r²SCAN+SOC predicts that Sc4Pd2AuIn [R-3m] has a density of electronic states g(E) within roughly 0.2 eV on either side of the Fermi level of 0.645 states/eV per atom. r²SCAN predicts that TbCuGe [P6_3mc] has a density of electronic states g(E) within roughly 0.2 eV on either side of the Fermi level of 0.355 states/eV per atom, a spin polarization near the Fermi level of -2.45 % and a largest single-site spin moment (m_max) of 6.007 μB. GGA-PBEsol predicts that a (010) slab of Y2ScZr3N6 [C2/m] (14.7 Å thick) has a density of electronic states g(E) within roughly 0.2 eV on either side of the Fermi level of 0.376 states/eV per atom. GGA-PBEsol gives a (010) slab of Y2PdGa2 [C2/m] (6.4 Å thick) a density of electronic states g(E) within roughly 0.2 eV on either side of the Fermi level of 0.945 states/eV per atom.